r2SCAN gives a sheet of TiP2O6F2 (P-3) (1 layer) an electron affinity χ of 5.10 eV.
r2SCAN+rVV10 gives Al incorporated on the Fe sublattice in orthorhombic MnFeGe (Pmmn, No. 59) (1 in 8) an electronic DOS in a window of about ±0.4 eV centered on the Fermi energy of 0.519 states/eV per atom, an electron spin polarization in an energy window around EF of -26.41 %, a cell spin magnetic moment of 41.05 μ_B and a maximum atom-resolved spin moment of 3.406 μ_B.
PBEsol+D3(BJ) gives I substituting for S in NaLiH2S2 (C2) (1 in 8) (remark: doubtful) a calculated largest spacing between adjacent energy levels near the Fermi level of 1.587 eV.
r2SCAN+D4 predicts that Hg incorporated on the Ag sublattice in orthorhombic AgC4N3 (Ima2, No. 46) (1 in 4) has a ΔE_sub of 1.29 eV.
GAM predicts that orthorhombic Cd4SiGeSe8 (Amm2, No. 38) (remark: doubtful: it includes the strain energy of another functional's geometry) has an enthalpy of formation of -0.41 eV/atom.
mBEEF gives a neutral Pd-on-Al antisite (10-fold site) in SrPd4Al8 (C2/m) (26-atom cell, from the pure elements) (remark: doubtful: it includes the strain energy of another functional's geometry) an energy of formation of -0.38 eV.
HSE06+D3(BJ) gives a neutral Te vacancy (site 2 of 7) in HfZr3SeTe7 (Pm) (24-atom cell, from the pure elements) (remark: doubtful: it includes the strain energy of another functional's geometry) an energy of formation of 3.71 eV.
HSE06 predicts that Pb incorporated on the Ag sublattice (10-fold site) in triclinic LaAg9Zn3 (P-1, No. 2) (1 in 18) has an electronic DOS in a window of about ±0.4 eV centered on the Fermi energy of 0.330 states/eV per atom.
PBEsol gives Al incorporated on the Co sublattice (site 3 of 4) in trigonal Co4Ni3Cu3 (P3m1, No. 156) (8.33% Al) an electronic DOS in a window of about ±0.4 eV centered on the Fermi energy of 1.031 states/eV per atom, an electron spin polarization in an energy window around EF of -56.44 %, a cell spin magnetic moment of 20.97 μ_B and a maximum atom-resolved spin moment of 1.649 μ_B.
HSE06 gives monoclinic CuCdAlTe3 (010) (Cm, No. 8) (8.7 Å film) an IP of 5.55 eV.
PBEsol predicts that Ti3Co4Ge4 (Immm) has a V/N of 13.3 Å^3/atom.
PBEsol predicts that tetragonal Pd4Te (001) (P-421c, No. 114) (8.6 Å film) has an electron work function of 4.75 eV.
OFR2 predicts that orthorhombic NbPtPd4 (100) (Cmmm, No. 65) (7.8 Å film) has an electronic DOS in a window of about ±0.2 eV centered on the Fermi energy of 0.699 states/eV per atom.
MS0 gives I incorporated on the Se sublattice in trigonal HfPtS2Se2 (P-3m1, No. 164) (1 in 8) (remark: doubtful: it includes the strain energy of another functional's geometry) a ΔE_sub of 1.21 eV.
MACE-MPA-0 (machine-learned potential) predicts that the (110) surface of Mg2TiAu3 (P4/mmm) (4.5 Å film) has a surface energy per unit area of 0.92 J m-2.
HSE06 predicts that monoclinic La6CuSe5 (010) (C2/m, No. 12) (12.7 Å film) has an electronic DOS in a window of about ±0.2 eV centered on the Fermi energy of 0.416 states/eV per atom.